DFT results

## the reaction Ti(N(CH3)2)3(NH3)(Cp)* → Ti(N(CH3)2)3(Cp)* + NH3* on N/Ti-terminated TiN(100)
rev-vdW-DF2 results
remark: this method puts whole depositions too far uphill
energy change of the surface reaction, each species adsorbed on its own: -0.16 eV

## Al(CH3O) on the Al-terminated (110) surface of D0₂₃ ZrAl3
rev-vdW-DF2 results
shortest adsorbate-surface Al-Al bond length: 2.53 Å
shortest Al-Zr distance (adsorbate Al, surface Zr): 3.44 Å
shortest O-Al distance (adsorbate O, surface Al): 1.97 Å
intra-adsorbate C–H bond length: 1.10 Å
intra-adsorbate Al–O bond length: 1.85 Å
intra-adsorbate C–O bond length: 1.44 Å

## O vacancy with added NH near the a-HfO2/a-In2O3 interface, 0.0 Å into the amorphous HfO2 from interface 1
r2SCAN results
remark: one site in one model; a lower state of another sort isn't counted; a lower structure may be missing; the passivant doesn't stay bonded at the defect; the defect moves or rebonds away from this site; its depth differs with its charge; not checked against measurements
passivation energy E_pass with N2 and H2 molecules as atom reservoirs, negative for exothermic, at mid-gap E_F of amorphous In2O3: 0.18 eV
passivation reaction energy ΔE (reactant NH3, product H2, negative if exothermic), E_F at amorphous In2O3 midgap: 1.17 eV

## CHOH on the Ir(111) surface at a hexafluoroacetylacetonate precoverage of 1.9 nm⁻², 1.61 nm² cell, hfac: hexafluoroacetylacetonate
r²SCAN+rVV10//rev-vdW-DF2 results
remark: the same calculation in rev-vdW-DF2 missed its lab check on clean surfaces; the clean surface's cell may differ in width
ΔE_ads relative to the clean surface (positive = weaker adsorption): -0.21 eV

## SiH3CH3* → SiH2CH3* + H* step on a CoSi(100) slab with Co/Si termination and 3.2 Me-amd per nm² already adsorbed, 1.56 nm² cell, Me-amd: N,N'-dimethylacetamidinate
rev-vdW-DF2 results
remark: this method missed its lab check on clean surfaces' barriers; the layer has a lower arrangement that the search missed
transition-state energy referenced to the vapour-phase reactant: 0.13 eV

## H_i near the o-Hf0.5Zr0.5O2(100)/a-SiO2 interface, 6.2 Å into the orthorhombic Hf0.5Zr0.5O2 from interface 2, bonded to 1 O at charge +1, bonded to 1 Hf + 1 Zr at charge -1
HISS results
remark: one site in one model; a metastable level in HSE06; the H stays a proton, with its electrons on the stack's own atoms; its depth differs with its charge; the same calculation in HSE06 missed its lab check
(+1/0) charge transition level above the VBM of orthorhombic Hf0.5Zr0.5O2: 6.07 eV

## clean rutile GeO2(110), ordered monolayer of the alcohol C8H18O (R-OH → RO* + H*, R = octyl, H* on a surface anion), 2.8 molecules per nm², 1 per cell
BEEF-vdW on rev-vdW-DF2 geometries results
remark: this kind of calculation missed its lab check; sensitive to the slab's thickness; such changes were mostly too negative
coating-induced work function change Δφ from the vacuum level shift under flat-band conditions: -1.60 eV

## bare Co(0001), ordered monolayer of the phosphonic acid C7H9O3P (R-PO(OH)2 → RPO3H* + ½ H2, R = benzyl), 3.81 molecules per nm², 2 per cell
optB88-vdW on rev-vdW-DF2 geometries results
remark: not checked against measurements; noisy by about 0.05 eV
bare-substrate work function: 5.23 eV

## one gallium atom adsorbed on the bare (0001) face of β-phase Si3N4
r²SCAN+rVV10 results
remark: the adatom is metastable, as it's lower once it enters or rearranges the surface; the surface is metastable, as it has a lower form
adatom–N bond length (shortest) at the most stable site: 2.06 Å
adsorption height at the most stable site, measured from the clean surface's topmost atom: 1.30 Å
Bader charge at the most stable site: 0.56 e
size of the adatom's Hirshfeld spin moment at its lowest-energy binding site: 0.53 μ_B

## Si(100)-(2×1), with one OH and one H on each dimer, and every OH on the same side of the row, C atom (in a molecule with no bond to the surface; bonded to 3 H and N; one of 6 alike) of intact adsorbed HfCp(NMe2)3, coverage 0.85 per nm²
r²SCAN+rVV10 results
remark: the surface is metastable, as it has a lower form
length of the shortest carbon–hydrogen bond: 1.09 Å
max. C-H bond distance: 1.10 Å
C–N bond length: 1.46 Å
height above the topmost non-hydrogen atom of the adsorbate-free surface: 2.6 Å

## amorphous SiBCN containing 8 atomic percent hydrogen (modeled as Si28B24N54C8H10), reaction B-N + CH3OH → B-OCH3 + H-N of one molecule with one B-N bond, at one 1.46 Å bond picked for a low transition state, with the attacked B bonded to 2 N and 1 C, and the leaving N to 1 B and 2 Si at angles of 109° and 114° to the bond
PBE0-D3(BJ) on r²SCAN+rVV10 geometries results
remark: not checked against measurements; the glass is a bond-switching model; this glass's gap and easiest reactions may be those of defects
energy of the molecular precursor state relative to the gas-phase molecule plus the empty glass: -0.76 eV

## the reaction PH2* → PH* + H* on Co/Si-terminated CoSi2(110)
harmonic transition-state theory on rev-vdW-DF2 results
remark: this method missed its lab check on barriers
log10(k_1/s⁻¹), forward step, T = 200 °C: 10.2
log10(k_1/s⁻¹), forward step, T = 300 °C: 10.8
log10(k_1/s⁻¹), forward step, T = 400 °C: 11.2
log10 of the backward rate constant in site⁻¹ s⁻¹ at 300 °C and unit coverages: 10.0

## Si3H8* + I* → SiH3SiH2SiH2* + HI* on Si-terminated TaSi2(10-12) with an I precoverage of 6.5 per nm², 1.53 nm² cell
harmonic transition-state theory on optB88-vdW//rev-vdW-DF2 results
remark: the same calculation in rev-vdW-DF2 missed its lab check on clean surfaces' barriers; the surface itself rearranges; an adsorbed state may be short-lived; it may split as it lands; the barrier may be too high, as the path starts above the reactants' lowest state; the layer rearranges into a higher form than its reference, and a lower one may exist; the search may have missed a lower arrangement of the layer; a lower path, on which other bonds change too, may exist
log10 of the forward rate constant in s⁻¹ at 200 °C, per site at unit coverages: -13.6
log10 of the forward rate constant in s⁻¹ at 300 °C, per site at unit coverages: -9.3
log10 of the forward rate constant in s⁻¹ at 400 °C, per site at unit coverages: -6.2

## hydroxylated α-Al2O3(0001), with 15.3 bridging OH per nm², Zr atom (in ClZr; bonded to Cl, and to 3 O of the surface) of the adsorbed product of the step O-H* + (O)2ZrCl2* → (O)3ZrCl* + HCl (earlier: ZrCl4 binds at O-H and loses Cl as HCl, then the grafted group loses Cl as HCl to another O-H), coverage 0.73 per nm²
PBEsol ΔSCF on r²SCAN+rVV10 geometries results
remark: not checked against measurements; the product may have lower forms; less sure for a transition metal in a compound
E_B(Zr 3d5/2) − E_B(Zr 3d5/2 of Zr bonded to 4 Cl in gas-phase ZrCl4): -3.82 eV

## N(CH3)2 transfer from Al(N(CH3)2)3Cl* to the Al-terminated NiAl(100) surface to give Al(N(CH3)2)2Cl* and N(CH3)2*
rev-vdW-DF2 results
remark: this method missed its lab check
forward activation barrier from the adsorbed reactant: 0.69 eV

## amorphous In-Ga-Zn oxide (In:Ga:Zn = 1:4:1), In atom (bonded to 6 O at 2.16 to 2.47 Å), defect-free, quenched sample 4
r²SCAN with semicore states results
remark: such values missed their lab check, which had only other elements; a learned potential made the glass
¹¹⁵In NQCC (C_Q): 278 MHz